Simulation summary

Formula; Space group; System; Theory; Remark; Result
gaseous BiI3; -; name: bismuth triiodide; B2GP-PLYP-D3(BJ)//ωB97X-D3(BJ); "not checked against measurements; probably a little low, as the bonds to iodine come out too short"; "electron affinity at the fixed neutral geometry 1.64 eV; anion VDE 3.51 eV"
α-cristobalite SiO2(101) with 4.9 single silanols per nm²; -; "O atom (in C4H10AlO4; bonded to C and Al; accepting an H bond from O) of the adsorbed product of the step O-AlMe(OiPr)* + O3 → O-Al(OiPr)(CH2-OOOH)* (earlier: AlMe2(OiPr) monomer binds at O-H and loses Me as CH4), coverage 0.61 per nm²"; r2SCAN on r2SCAN+rVV10 geometries; the product may have lower forms; "Bader effective charge of oxygen in the ground state -1.37 e; Bader charge of O with the core hole (hole charge included) -0.78 e; Bader electron gain ΔN of the adsorbate in response to core ionization (overestimates the transferred charge) 0.12"
SiH3SiHSiH3 on Si-terminated CoSi2(111); -; -; rev-vdW-DF2; "this method missed its lab check; a bond is so stretched that an adsorbate may be little more than its pieces; some starts fell apart, so it may be short-lived"; reaction energy of formation from gaseous SiH4 and gaseous H2 -1.52 eV
α-alumina; No. 167; phosphorus on the aluminum site, spin-polarized, total moment 0 μB at charge state -2 and 1 μB at charge state -3; DD-r2SCAN; one charge is never the lowest (negative U); "E(2−/3−) - E_VBM 8.18 eV; E_CBM - E(2−/3−) 1.97 eV"
gas-phase reaction Sc(tBu)3 → ScH(tBu)2 + Me2C=CH2; -; -; CCSD(T)//PBE0-D3(BJ); not checked against measurements; ΔH(298 K) of reaction 93.0 kJ mol⁻¹
HCl-covered Si(111):H (one H atop each top-layer Si atom, 0.9 adsorbed HCl per nm²); -; reaction HCl(g) → HCl(surface, split or whole), 1.15 nm² supercell; (RPA+rSE)@PBEsol//r2SCAN+rVV10; "r2SCAN+rVV10 missed its lab check on metals; a rebuilt layer, which a real surface needn't reach"; avg. reaction energy, zero to current coverage -0.31 eV
Ru; P63/mmc; cleavage through a sheet of Ti on Ru sites in the (0001) plane, 3.95 Ti per nm² or 1 per 4 primitive cells of the plane, neutral cell, cut between atomic planes 2.13 Å apart; RPBE on rescaled r2SCAN geometries; not checked against measurements; ideal work of separation to form two relaxed surfaces 4.75 J m-2
C adsorbed on free-standing monolayer 1T-PtSe2; -; -; dielectric-dependent range-separated hybrid r2SCAN; -; "charge state with the lowest formation energy at midgap E_F 0.00 e; highest stable charge state 1 e; most negative stable charge state -1 e"
a shorted capacitor of tetragonal (P4mm) PbZr0.5Ti0.5O3 (001) between Al(001) electrodes; -; 17 cation planes thick, ending in (Zr,Ti)O2, ordered alloy, fcc Al strained to fit the film, abrupt single-domain model, planes counted from the interface that the polarization points away from; r2SCAN+rVV10; not checked against measurements; "mean net Bader charge on the cations of cation layer 7 2.45 e; mean net Bader charge on the cations of cation layer 8 1.40 e; mean net Bader charge on the cations of cation layer 9 2.45 e; mean net Bader charge on the cations of cation layer 10 1.40 e; mean net Bader charge on the cations of cation layer 11 2.45 e; mean net Bader charge on the cations of cation layer 12 1.40 e"
reaction of adsorbed N(CH3)2 with adsorbed N2H4 to form adsorbed HN(CH3)2 and NH2NH on Mo(321); -; -; optB88-vdW//rev-vdW-DF2; "the same calculation in rev-vdW-DF2 missed its lab check; a much lower path may exist"; activation energy relative to the separately adsorbed reactants 1.12 eV
t-phase HfO2 (P42/nmc) with 3.12% Ca (cation-site basis) and 1.56% compensating O vacancies (O-site basis); -; Hf31CaO63 SQS supercell, one configuration, matched to the polar phase's (111) plane at +3% biaxial strain, own lowest-energy orientation; r2SCAN+rVV10; the tetragonal cell is distorted, and is tetragonal only on average; "average Bader charge per Ca atom 1.59 e; average Bader charge per Hf atom 2.73 e; average Bader charge per O atom -1.37 e"
second transition state in the aqueous cleavage of the Si-O bond of Si(CH3)-O at a corner of the cage Si4O6, whose other corners bear H (a cluster model of a low-k organosilicate) by OH⁻; -; "3 further explicit waters, etchant at 1 mol/L, associative path; at this point: Si-O breaks"; B3LYP-D4/C-PCM; -; "Si–O distance to the leaving group 2.112 Å; imaginary frequency magnitude 133 cm⁻¹"
amorphous In-Ga-O with In:Ga = 1:1; -; "In atom (bonded to 6 O; 2.82 Å from the defect) at interstitial H (charge -1; as a hydroxyl; nearest metals In at 2.6 Å, In at 2.7 Å, Ga at 2.8 Å, In at 2.8 Å and In at 3.0 Å)"; HSE06 on r2SCAN geometries; "such values missed their lab check, which had only other elements; a learned potential made the glass; the structure isn't a minimum in HSE06; metals trap two of the electrons, and in HSE06 such forms are almost never as stable as charge +1; includes a lasting rearrangement of the glass"; ¹¹⁵In nuclear quadrupole coupling constant (C_Q) -166 MHz
non-crystalline In2O3; -; "O atom (of a hydroxyl; neighbours In at 2.23 Å (which has 6 O), In at 2.28 Å (6 O), In at 2.38 Å (6 O), In at 2.58 Å (6 O); H at 0.970 Å; 0.97 Å from the defect) at interstitial H (charge +1; as a hydroxyl; nearest metals In at 2.5 Å, In at 2.5 Å, In at 2.6 Å, In at 2.7 Å and In at 2.8 Å)"; r2SCAN ΔSCF; "a learned potential made the glass; without the cell's charged background, about 0.2 eV higher per unit of positive charge"; E_B(O 1s) − ⟨E_B(O 1s, defect-free film)⟩ 1.54 eV
(01-12) face of α-AlF3 after addition of one AlF3 formula unit; -; reaction Al* + 3 F* + 2 H2(g) → AlH2F(g) + 2 HF(g) at the added Al atom (originally bonded to 5 F), 1.92 nm² supercell; ωB97M-V//r2SCAN+rVV10; r2SCAN+rVV10 missed its lab check on which materials etch; overall reaction energy per atom removed 6.58 eV
asymmetric 48.9° grain boundary (1 -4 0)/(-10 -2 7) (Σ51) in CsCl-type OsAl; -; -; DFT-PBEsol; "not checked against measurements; a lower structure may exist"; GB energy 1.51 J m-2
otherwise H-covered 4H-SiC(000-1) with bilayer steps; -; reaction CH3* + H* → CH4(g) (recombinative desorption) at two neighbouring atoms of a step's edge (Si-CH3 and Si-H), 2.62 nm² cell; r2SCAN+rVV10; -; "q_Bader of the reacting H atom at the TS 0.12 e; q_Bader of the reacting C atom at the TS -0.41 e"
elementary step CH3NHC* → CH3NC* + H* on the Si-terminated (011) surface of MnP-type RhSi (axes b < a < c); -; -; harmonic transition-state theory on r2SCAN+rVV10//rev-vdW-DF2; the same calculation in rev-vdW-DF2 missed its lab check on barriers; "lg(k_fwd/s⁻¹) at 200 °C 3.3; lg(k_fwd/s⁻¹) at 300 °C 5.0; lg(k_fwd/s⁻¹) at 400 °C 6.2; log10 of the reverse rate constant in s⁻¹ at 300 °C, per site at unit coverages 4.1"
amorphous Al3O3N; -; one H2 molecule, at one cell's lowest site, centred 2.27 Å from the nearest atom of the undisturbed glass, closest contact H to O 2.07 Å; r2SCAN+rVV10; "not checked against measurements; a learned potential made the glass; for the intact gas, which may also react with the glass"; "solution energy E_sol (gas-phase reference, negative = bound) 0.41 eV; vibrational zero-point contribution to the solution energy E_sol 0.17 eV"
the reaction Ta(HN(CH3)2)(N(CH3)2)2(NH2)* → Ta(N(CH3)2)2(NH2)* + HN(CH3)2* on N-terminated ε-TaN(10-11); -; -; rev-vdW-DF2; -; "d(Ta–N) at the transition state for the bond being cleaved 3.25 Å; magnitude of the TS imaginary frequency with the slab atoms held fixed 59 cm⁻¹; Bader charge on the adsorbate in the transition state (net) -0.37 e; ZPE(TS) − ZPE(reactant state) -0.08 eV"
ZB indium phosphide; -; manganese on the indium site, q = -1, S = 5/2, without phonon–carrier scattering, n_def = 1×10²⁰ cm⁻³; r2SCAN + T-matrix and Boltzmann transport; "this method missed its lab check on dopants that give free carriers; the defect's scattering is probably a little low; leaves out scattering by the defect's spin or reorientation; the change in the bonds probably reaches beyond the atoms calculated"; "decrease in the lattice contribution to the thermal conductivity at 300 K 43 %; additional thermal resistivity at 300 K 12 m K/kW"
SiBrI3 on Si-terminated TaSi2(10-12); -; -; r2SCAN+rVV10//rev-vdW-DF2; "the same calculation in rev-vdW-DF2 missed its lab check on binding energies; some starts fell apart, so it may be short-lived"; "Gibbs free energy change on adsorption (harmonic) at 200 °C and 10 Pa 0.64 eV; Gibbs free energy change on adsorption (harmonic) at 300 °C and 10 Pa 0.91 eV; Gibbs free energy change on adsorption (harmonic) at 400 °C and 10 Pa 1.18 eV"
monoclinic InGaZnO4 (IGZO); No. 10; fluorine–nitrogen complex (F_O–N_O), ordered cation sublattice, most stable configuration taken separately for each charge state; DFT-HSE06; "the pair may not be bound; the supercell may bias an open shell's anisotropy; not checked against measurements"; "rate of change of the formation energy with equibiaxial tensile strain in (001), charge +3, Fermi level at the top of the valence band 107 meV/%; first derivative of the defect formation energy with respect to tensile strain, [100] uniaxial stress, q = +3, Fermi level pinned at the top of the valence band 5 meV/%"
C; Fd-3m; in shear on (111) along [-1-12], other stresses relaxed; DFT-r2SCAN; -; "ε_⊥ (normal to the slip plane) at shear strain γ = 21% 2.6 %; ε_⊥ (normal to the slip plane) at shear strain γ = 24.5% 3.8 %; ε_⊥ (normal to the slip plane) at shear strain γ = 26.2% 4.9 %; ε_⊥ (normal to the slip plane) at shear strain γ = 27.1% 5.3 %; ε_⊥ (normal to the slip plane) at shear strain γ = 27.6% 5.6 %"
Ti2AlC MAX phase; -; -; RPBE; not checked against measurements; "spin-summed Fermi surface area 17.7 Å⁻²; average carrier speed at the Fermi level 4.86 ×10⁵ m/s; electronic density of states at the Fermi energy, N(E_F) 0.330 states/(eV atom)"
single Ir atom on freestanding 1T-HfS2 monolayer with one S vacancy in the top S layer; -; at its adsorption site for approach from above, sheet supercell of 47 atoms; HSE06+rVV10 on r2SCAN+rVV10 geometries; -; "E_HOMO − E_vac (atom side) -6.95 eV; LUMO energy referenced to vacuum at the atom-bearing face -5.73 eV"
Cu(CF3C(O)CC(CF3)O)(vtms) adsorbed on Cu(111); -; vtms: vinyltrimethylsilane, SiC5H12; optB88-vdW//rev-vdW-DF2; "the same calculation in rev-vdW-DF2 missed its lab check; some starts fell apart, so it may be short-lived"; formation energy (against Cu(s), CH4(g), SiH4(g), H2O(g), HF(g) and H2(g)) 11.74 eV
protonation of adsorbed acac by CH3OH* to form Hacac* and CH3O* on Ni(111); -; Hacac: acetylacetone (enol), acac: acetylacetonate; harmonic transition-state theory on RPBE//rev-vdW-DF2; -; "common logarithm of the rate constant of the forward reaction in s⁻¹ per site, at 200 °C and unit coverages 8.7; common logarithm of the rate constant of the forward reaction in s⁻¹ per site, at 300 °C and unit coverages 9.3; common logarithm of the rate constant of the forward reaction in s⁻¹ per site, at 400 °C and unit coverages 9.7; log10 of the reverse rate constant in s⁻¹ at 300 °C, per site at unit coverages 9.7"
short-circuited Ru(0001)/Pca2_1-Hf0.5Zr0.5O2(111)/Ru(0001) heterostructure; -; 6 cation planes thick, ordered alloy, hcp Ru strained to fit the film, abrupt single-domain model, polarization counted from cubic fluorite, polarized from bottom to top, with one added H atom just above cation plane 1 from the bottom (by its place in the cubic fluorite), one per 45 Å², neutral cell, planes counted from the interface that the polarization points away from; r2SCAN+rVV10; not checked against measurements; "plane-resolved DOS at E = E_F in cation plane no. 1 0.084 per eV per cation; plane-resolved DOS at E = E_F in cation plane no. 2 0.0042 per eV per cation; plane-resolved DOS at E = E_F in cation plane no. 3 0.00022 per eV per cation; plane-resolved DOS at E = E_F in cation plane no. 4 0.00037 per eV per cation; plane-resolved DOS at E = E_F in cation plane no. 5 0.0068 per eV per cation; plane-resolved DOS at E = E_F in cation plane no. 6 0.13 per eV per cation"
cubic TiN (titanium nitride); No. 225; O on N's site at the coherent twin boundary through the cations on (111); DFT-r2SCAN; -; "oxygen Bader net charge at the nearest site to the fault plane -1.44 e; nearest-neighbor distance of O on the site nearest the fault plane 2.172 Å; Bader charge of O far from the fault -1.46 e; shortest bond length of O in the bulk-like region away from the fault 2.207 Å; relaxation volume Ω_rel in the bulk-like region distant from the fault 0.8 Å³"
gaseous Co(acac)2; -; name: bis(acetylacetonato)cobalt; B2GP-PLYP-D3(BJ)//ωB97X-D3(BJ); "not checked against measurements; the double hybrid and the other functionals disagree; a ground state's spin is unsure; spin-contaminated; an electronic state is unsure"; "EA (adiabatic) -0.87 eV; anion VDE -0.33 eV"
hexagonal Si3N4 (silicon nitride); No. 176; structure type β-Si3N4, shear loading on (01-10) parallel to [0001], other σ_ij = 0; DFT-r2SCAN; -; "shear component of the Cauchy stress at an imposed shear strain of 1.4% 1.54 GPa; shear component of the Cauchy stress at an imposed shear strain of 3.5% 3.84 GPa; shear component of the Cauchy stress at an imposed shear strain of 7% 7.58 GPa; shear component of the Cauchy stress at an imposed shear strain of 10.5% 11.2 GPa; shear component of the Cauchy stress at an imposed shear strain of 14% 14.5 GPa; shear component of the Cauchy stress at an imposed shear strain of 17.5% 17.7 GPa"